Calculated properties

Within rev-vdW-DF2, CH2C(O)CHC(CH2)O on Rh(211) is found to have a net Bader charge on the adsorbate of -0.82 e, a work function change on adsorption (one adsorbate per 1.07 nm²) of -0.18 eV and a highest harmonic wavenumber of the adsorbate of 3104 cm-1.
wurtzite ZnO with 33.3% Mg on the cation sublattice ((0001) film, in-plane biaxial strain +1%, a single quasi-random Zn32Mg16O48 configuration) was studied in r²SCAN+rVV10, where its mean Born effective charge of Zn (perpendicular to c) equals 2.03 e, its mean Born effective charge of Zn (along c) equals 2.06 e, its mean Born effective charge of Mg (perpendicular to c) equals 1.89 e, its mean Born effective charge of Mg (along c) equals 1.98 e, its mean Born effective charge of O (perpendicular to c) equals -1.98 e and its mean Born effective charge of O (along c) equals -2.03 e.
Within one-shot HSE06 on r²SCAN+rVV10 orbitals and geometries, a free-standing (0001) film of 2 cation layers cut from wurtzite (P63mc) GaN (2×2 cell, with 3 × (OH⁻ added on the positive face and H⁺ added on the negative face) per 35 Å² cell) (remark: this method missed its lab check; sensitive to the arrangement of H; the k-mesh can miss a band edge) is found to have an ionisation energy (from the bulk band edge, polarization's positive face) of 7.36 eV and an ionisation energy (from the bulk band edge, polarization's negative face) of 5.03 eV.
gaseous Mo(acac)⁺ (quintet, cation of: (acetylacetonato)molybdenum) was studied in ωB97X-D3(BJ), where its Mo-O distance (center to ligand) equals 1.962 Å and its O-Mo-O angle equals 93 degrees.
Within LAK on r²SCAN geometries, an In atom (bonded to 5 O at 2.04 to 2.22 Å) (the lower in coupling of 2 such) in In2O3 in the amorphous phase (non-defective cell, melt-quench realization 1) (remark: such values missed their lab check, which had only other elements; a learned potential made the glass; the sign means little, as η is near 1) is found to have a quadrupole coupling C_Q of ¹¹⁵In of -216 MHz.
Within DFT-r2SCAN, F interstitial in 5:1:6 (In:Ga:Zn) amorphous In-Ga-Zn oxide (-1 charge state, F as fluoride coordinated to three Zn atoms at 1.95, 2.10 and 2.32 Å) (remark: a learned potential made the glass) is found to have a highest harmonic wavenumber of the defect's atoms, with the host held of 373 cm-1 and a Bader charge of that F of -0.79 e.
Tricarbonyl(1,3-cyclohexadiene)ruthenium adsorbed on a full inhibitor layer of pyridine (bound by pyridine → C5H4N* + ½ H2; 4.5 per nm²) on clean TiN(100) (1.78 nm² supercell) was studied in r²SCAN+rVV10 (remark: not checked against measurements; its electronic state is in doubt), where its molecular adsorption energy (negative if bound) equals -0.54 eV.
Within DFT-r2SCAN, a Zn atom (bonded to 4 O; 2.84 Å from the defect) at interstitial H (charge +1; as a hydroxyl; nearest metals Ga at 2.5 Å, In at 2.7 Å, Ga at 2.8 Å, Zn at 2.8 Å and In at 2.9 Å) in amorphous In-Ga-Zn-O (In:Ga:Zn = 2:2:1) (remark: such values missed their lab check; a learned potential made the glass) is found to have a quadrupole coupling C_Q of ⁶⁷Zn of 13.4 MHz and a field-gradient asymmetry η of 0.56.
dissociative electron attachment to gas-phase SiO2 yielding O⁻ and SiO was studied in r²SCAN-D4//ωB97X-D3(BJ) (remark: not checked against measurements), where its thermochemical threshold energy at 0 K equals 3.09 eV.
The ligand transfer Cl* + CF3COOH → CF3COO* + HCl, which hands CF3COO to a top Ni atom (originally bonded to 5 Cl) on NiCl2(10-14) (1.44 nm² cell) was studied in r²SCAN+rVV10 (remark: this method missed its lab check on barriers; a lower path may exist), where its activation barrier (from the adsorbed state) equals 1.00 eV, its transition-state energy (relative to the separated reactants) equals 0.02 eV, its reverse barrier (from the adsorbed products) equals 0.06 eV and its overall barrier (largest rise from any state to a later one, desorption included) equals 1.50 eV.
an isolated pair of neutral C and Mg atoms (lowest electronic state found, spin-unrestricted) was studied in scalar-relativistic ωB97M-V (remark: unlike r2SCAN's), where its net number of unpaired spins (0.7 Å apart) equals 0.00 and its net number of unpaired spins (1.1 Å apart) equals 0.00.
The reaction 1/2 O2(g) → O(surface) on 4H-SiC(0001), with one H on each top Si atom, after adsorbing 24.4 O per nm² (0.98 nm² surface cell) was studied in rev-vdW-DF2//r²SCAN+rVV10 (remark: r2SCAN+rVV10 missed its lab check on metals; a rebuilt layer, which a real surface needn't reach; on the hexagonally stacked one of this polytype's two terraces), where its mean reaction energy (from zero up to this coverage) equals -3.58 eV and its mean reaction energy (from 12.2 per nm² up to this coverage) equals -2.92 eV.
Within rev-vdW-DF2, subsurface interstitial O under the Al-terminated γ-TiAl(110) surface (indices of the four-atom cell, 1.5 O atoms/nm², most stable site 2.15 to 5 Å deep) (remark: this method missed its lab check on pure metals) is found to have an absorption energy (O taken from gaseous H2O minus H2, negative if exothermic) of -1.27 eV and an energy relative to O on the surface of 0.78 eV.
Within DFT-r2SCAN, an O vacancy in amorphous In-Ga oxide (In:Ga = 1:5) (mean over O sites bonded to 3 Ga) (remark: a learned potential made the glass; not checked against measurements) is found to have an energy relative to the average O site (charge +2) of 0.01 eV.
An O atom (bonded to 1 Zn at 1.95 Å and 2 Hf at 2.05 to 2.16 Å; 4.1 Å from the defect's centre; at the interface) at an O vacancy with added 2 H (charge +4; 1.2 Å into the amorphous InGaZn4O7 from the interface) in a stack of a-HfO2/a-InGaZn4O7 stack was studied in PBEsol ΔSCF on HSE06 geometries (remark: atoms' shifts narrowly missed their lab check; one small model of the interface; includes a wider rearrangement of the stack; the passivant doesn't stay bonded at the defect), where its core-level O 1s binding-energy shift (relative to the mean line inside the amorphous InGaZn4O7 without the defect) equals -0.22 eV, its initial-state part of the O 1s shift (relative to the mean line inside the amorphous InGaZn4O7 without the defect) equals -0.36 eV and its final-state (screening) part of the O 1s shift (relative to the mean line inside the amorphous InGaZn4O7 without the defect) equals 0.14 eV.
the third saddle point along the reaction path for Ge–Si bond rupture by HF in water-solvated GeH(OH)2-SiH3 (cluster model for SiGe) (3 further explicit waters, etchant at 1 mol/L, associative path; at this point: 2 H transfers) was studied in B3LYP-D4/C-PCM, where its Ge-Si distance (bond to the leaving group) equals 4.221 Å and its magnitude of the imaginary frequency equals 530 cm-1.
Within CCSD(T)//ωB97X-D3(BJ), H⁻ formation from gaseous HCNH by electron-induced ion-pair dissociation, leaving HNC⁺ (parent molecule: iminomethyl radical) (remark: not checked against measurements) is found to have a thermochemical threshold energy at 0 K of 12.64 eV.
A substitutional Hf impurity at the Si site (Hf(Si)) in α-quartz SiO2 was studied in r²SCAN with HSE06 band edges (remark: the carriers may be the host's own), where its lowest stable charge equals -2 e.
Within r²SCAN+rVV10, InCl3 adsorbed on amorphous HfO2 with 6.7 OH per nm² (coverage 0.84 per nm², intact) (remark: one small patch, and a learned potential made the glass) is found to have a shortest bond from adsorbate Cl to surface Hf of 2.67 Å, a shortest bond from adsorbate In to surface O of 2.11 Å, a shortest hydrogen bond (O-H···Cl, from the surface's H to the acceptor) of 2.08 Å and a largest change in In-Cl bond length on adsorption of 0.281 Å.
Within transition-state theory on HSE06-D3(BJ)//r²SCAN+rVV10, the reaction [C5H7O2]* + HfCp2Me2 → Me* + [C5H7O2]Hf(C5H5)2Me (HfCp2Me2 = bis(cyclopentadienyl)dimethylhafnium) at a full inhibitor layer of acetylacetone (enol) (bound by Hacac + NH2* → C5H7O2* + NH3; 3.4 per nm²), less one molecule per cell, on a-Si3N4 with 4.3 NH2/nm² and 4.3 NH/nm² (10 Pa gas pressure, 1.16 nm² cell) (remark: not checked against measurements; from a constrained structure, not a true saddle; its edge-sharing tetrahedra may be unusually reactive; one patch of a glass that a learned potential made; the slab has a lower form; with estimated vibrations) is found to have a log10 of the rate constant of the reaction from the adsorbed state in s⁻¹ (250 °C) of -33.0.
Within HSE06 on r²SCAN geometries, a Zn atom (bonded to 4 O at 1.92 to 2.07 Å) in amorphous In-Ga-Zn oxide (In:Ga:Zn = 1:1:2) (defect-free, quenched sample 5) (remark: such values missed their lab check; a learned potential made the glass) is found to have a quadrupole coupling C_Q of ⁶⁷Zn of -21.4 MHz.
Within dielectric-dependent r²SCAN hybrid on r²SCAN geometries, the TED in AlN [No. 186] (Burgers vector 1/3⟨11-20⟩, line along [0001], glide plane (1-100), core structure: open 10 ring, dipole array with cores 18 Å apart) (remark: the same calculation in r2SCAN missed its lab check; depends a little on where the elastic correction puts the line; microscopy shows another core structure; its two lowest structures tie in other cells; the structures' cores lie at unlike spacings) is found to have a core energy above that of the lowest structure in r2SCAN of 0.185 eV/Å.
Within PBEsol ΔSCF on r²SCAN+rVV10 geometries, a Cl atom (in Cl2MoO; bonded to Mo) of the adsorbed product of the step MoO2Cl2 → MoOCl2* + O* on adsorbate-free Ru (0001) facet (adsorbed at an areal density of 0.99/nm²) (remark: not checked against measurements; the product may have lower forms) is found to have a core-level Cl 2p3/2 binding-energy shift (relative to Cl bonded to Mo in gaseous MoO2Cl2, after adding the adsorbate-free surface's work function) of -3.29 eV.
Within LC-ωPBE-D3(BJ)/SMD//B3LYP-D4, the aqueous cleavage of the Si-O bond of Si(CH3)3-OSi(OH)3 (a cluster model of a silylated oxide or low-k film) by H3PO4 with H3O⁺ (3 further explicit waters, etchant at 1 mol/L, its parts already together, direct path with no adduct) (remark: this method missed its lab check; the change with temperature is unreliable) is found to have a log10 of the Eyring rate per bond in s⁻¹ (80 °C, 1 mol/L of preassociated etchant) of -3.0 and a log10 of the Eyring rate per bond in s⁻¹ (160 °C, 1 mol/L of preassociated etchant) of -1.9.